Within r2SCAN meta-GGA, Sr3LaNb3O12 (R3) (at 300 K) is found to have a frequency below which phonons contribute 50% of κ<sub>L</sub> of 61 1/cm and a frequency below which phonons contribute 90% of κ<sub>L</sub> of 166 1/cm.

Tm2Cu(SO4)2(TeO3)2 (P-1) (at 600 K) was studied in r2SCAN meta-GGA, where its frequency below which phonons contribute 50% of κ<sub>L</sub> equals 47 1/cm and its frequency below which phonons contribute 90% of κ<sub>L</sub> equals 412 1/cm.

Within r2SCAN+U, rhombohedral Co1 O6 W1 Zn2 (R3, No. 146) (at 300 kelvin) is found to have a frequency below which phonons contribute 50% of κ<sub>L</sub> of 56 1/cm and a frequency below which phonons contribute 90% of κ<sub>L</sub> of 250 1/cm.

Within r2SCAN meta-GGA, rhombohedral B1 S2 Tl1 (R-3m, No. 166) (at 600 kelvin) is found to have a frequency below which phonons contribute 50% of κ<sub>L</sub> of 113 1/cm and a frequency below which phonons contribute 90% of κ<sub>L</sub> of 325 1/cm.